First-principles data

1. Al4SbAs3 [Amm2, orthorhombic]: r²SCAN computed E_g^dir 1.140 eV
2. In2S2Se [R-3m]: r²SCAN+D3(BJ) computed E_g^dir 1.046 eV
3. C10H6S2 [P-1], at 0.5 GPa: HSE06+D3 computed E_g^dir 3.298 eV
4. BiN2F5 [Immm, orthorhombic], +1.5% (100) biaxial strain: GW (G₀W₀@r²SCAN) computed E_g^dir 6.690 eV
5. MgCdS2 [P3m1, trigonal]: HSE06 computed E_g^dir 3.035 eV, directional harmonic mean hole mass ⟨1/m_h*⟩⁻¹ 0.578 m_0
6. Sr2CuO2I [R-3m, rhombohedral], -0.8% (0001) biaxial strain: LDA computed E_g^dir 2.527 eV
7. Ca2As2O7 [P-1, triclinic]: PBE0-1/3 computed E_g^dir 7.167 eV, median optical transition energy 13.66 eV
8. CdPb4Se5 [I4/mmm, tetragonal]: LDA computed E_g^dir 0.533 eV
9. C6H12N2S4 [P-1, triclinic], 2 GPa: HISS computed E_g^dir 1.381 eV
10. C12H10Cl2HgN2O4 [P-1, triclinic], -4.5% (001) biaxial strain: vdW-DF3-opt2 computed E_g^dir 2.271 eV
11. thiourea (CH4N2S) phase VI [Pnma, orthorhombic], 3 GPa: HSE06+D3 computed E_g^dir 4.351 eV, directional harmonic mean hole mass ⟨1/m_h*⟩⁻¹ 1.607 m_0
12. InGaAl5P7 [R3m, rhombohedral]: revPBE0 computed E_g^dir 3.098 eV
13. LiNbO3 [C2/m, monoclinic]: HSE06 computed E_g^dir 4.561 eV [experiment: LiNbO3 (R3c): smallest direct gap 3.8 eV (single crystal, optical absorption)]
14. LaY4ScO9 [Cm]: TASK computed E_g^dir 5.142 eV
15. CB4Cl6O [R3m, rhombohedral], strained +1.5% in shear between [0001] and [11-20]: DD-RSH-CAM computed E_g^dir 7.790 eV
16. black orthorhombic CsPbI3: LDA computed E_g^dir 2.355 eV